Computed values

PbZrO$_{3}$ (space group Amm2), (100) surface, ZrO$_{2}$ termination above PbO, from the bulk band edges / DFT-r2SCAN / ionization potential: 4.8 eV
GaN (space group P63mc), B migration by the interstitial mechanism, wurtzite, charge +3 / DFT-r2SCAN / migration barrier (within the (0 0 1) plane): 1.22 eV / upper bound on the migration barrier (in all three dimensions): 2.36 eV
HgZn$_{2}$Se$_{3}$ (space group Cc), antisite selenium on the zinc sublattice ($\mathrm{Se_{Zn}}$), site 4a at 0.0 0.42 0.0 / r2SCAN+rVV10 with HSE06 band edges / transition level above valence band (+2/+1): 0.18 eV / transition level below conduction band (+2/+1): 1.25 eV / transition level above valence band (+1/0): 0.54 eV / transition level below conduction band (+1/0): 0.90 eV / transition level above valence band (0/-2): 1.32 eV / transition level below conduction band (0/-2): 0.11 eV
zinc-blende BP, silicon atom occupying a phosphorus lattice site ($\mathrm{Si_{P}}$) / r2SCAN with HSE06 band edges / transition level above valence band (0/-1): 0.21 eV / transition level below conduction band (0/-1): 1.76 eV